Co2NiSi6 in P-3m1, neutral Si vacancy (next to 3 Co, 1 Ni and 6 Si), 36-atom cell, from the pure elements
functional: GGA-PBE
E_f: 2.1 eV

rhombohedral AgAl in R-3m, (10-11) facet, 5.1 Å thick
functional: GGA-PBE
remark: doubtful
mean density of states in a window of roughly ±0.2 eV centred on EF: 0.352 states/eV per atom

Hf3Zr3N4O6 in Cm
functional: GGA-PBE
average electronic part of the relative permittivity: 5.630
direction-averaged n(0): 2.373

In2PSb in R3m
functional: GGA-PBE
cell parameter a: 4.450 Å
lattice parameter c: 21.91 Å